DFT results

Calculations on SOF7B [R3m, rhombohedral] with BSE on r2SCAN yield a S K-edge XLD of 1.79 Mb and an energy of the first S K-edge peak below the conduction band minimum (BSE) of 5.9 eV.
With BSE on r2SCAN, we obtain for SO2 [Aea2, orthorhombic] a S K-edge XLD of 0.86 Mb and an energy of the first S K-edge peak below the conduction band minimum (BSE) of 6.3 eV.
Calculations on body-centered cubic SF6 with BSE on r2SCAN yield a S K-edge XLD of 0.00 Mb and an energy of the first S K-edge peak below the conduction band minimum (BSE) of 2.4 eV.
With BSE on r2SCAN, we obtain for HgAg2SiSe3S [Cm, monoclinic] a S K-edge XLD of 0.30 Mb and an energy of the first S K-edge peak below the conduction band minimum (BSE) of -1.9 eV.